* Mg2AgInSe4 (0 1 0) in Cm, 8.5 Å thin film: HISS valence band maximum below the vacuum level 6.53 eV
* Cs2NiH4 in I4/mmm, (100) surface, 6.1 Å film: LDA valence band maximum below the vacuum level 2.79 eV
* In5NP2Sb2 (11-20) in R3m, 6.3 Å thin film: HSE06 (remark: doubtful: the cells may differ in a second way, such as a distortion that only some of them made, so their differences needn't come from the stated change) valence band maximum below the vacuum level 5.26 eV
* SrCoAsO6 in P312, (11-20) surface, 4.9 Å film: r2SCAN+rVV10 valence band maximum below the vacuum level 7.39 eV
* Sn2Te5 (1 0 0) in C2/m, 11.7 Å thin film: TM valence band maximum below the vacuum level 4.68 eV
* Ga4TeSeS2, As_Se defect in a sheet, site fraction 1/4: AM05 (remark: doubtful) valence band maximum below the vacuum level 5.10 eV
* In2Ga4Te3S3, sheet: PBEsol (remark: doubtful) valence band maximum below the vacuum level 5.49 eV
* LiBaGaP2 (1 0 0) in C2/m, 21.6 Å thin film: LDA valence band maximum below the vacuum level 3.49 eV
* RbGeVCl6 in P312, (11-20) surface, 9.8 Å film: r²SCAN (remark: doubtful: the cell isn't fully relaxed) valence band maximum below the vacuum level 5.94 eV
* SrGeN2 (0 0 1) in P21/c, 13.1 Å thin film: HSE12s+SOC valence band maximum below the vacuum level 3.86 eV
* BaN3Cl (0 1 0) in P21/m, 6.7 Å thin film: BEEF-vdW valence band maximum below the vacuum level 5.89 eV
* ScOI (scandium oxyiodide), Br_I defect (2-fold site) in a sheet, 25% Br-doped: HSE06 (remark: doubtful) valence band maximum below the vacuum level 6.44 eV
* In5P2As3 (1 0 0) in I-4m2, 6.4 Å thin film: r²SCAN valence band maximum below the vacuum level 5.19 eV
* RaCoN3 (0 1 0) in C2/m, 4.5 Å thin film: PBEsol valence band maximum below the vacuum level 2.57 eV
* KGdTe2 in R-3m, (10-10) surface, 7.7 Å film: HSE12 valence band maximum below the vacuum level 4.96 eV
* LaCN2F (1 1 0) in P21/m, 6.3 Å thin film: HISS (remark: doubtful: the cells may differ in a second way, such as a distortion that only some of them made, so their differences needn't come from the stated change) valence band maximum below the vacuum level 6.63 eV
* Bi2OS2 in C2/m, 2D sheet, thickness 1 layer: r2SCAN+D3(BJ) valence band maximum below the vacuum level 5.48 eV
* RbCl2 (1 0 0) in I4/mmm, 4.5 Å thin film: r2SCAN+SOC valence band maximum below the vacuum level 6.46 eV
* Zr3Ti2S10 in C2/m, sheet, 1 layer: r2SCAN+D3(BJ) valence band maximum below the vacuum level 6.51 eV
* Ag2CdSiTe4 in I-42m, (100) surface, 6.3 Å film: PBEsol valence band maximum below the vacuum level 5.13 eV
* Ga2SeS, Bi_Se defect in a sheet, site fraction 1/8: HISS (remark: doubtful) valence band maximum below the vacuum level 6.33 eV
* SrHfP2 in R3m, (11-20) surface, 9.6 Å film: HISS valence band maximum below the vacuum level 3.73 eV
* BeGeN2, (110)-cut slab, film thickness ~7 Å, plane indexed on the ordered lattice: rVV10 valence band maximum below the vacuum level 6.04 eV
* InTaO4 in C2/m, (001) surface, 19.9 Å film: vdW-DF-cx valence band maximum below the vacuum level 8.29 eV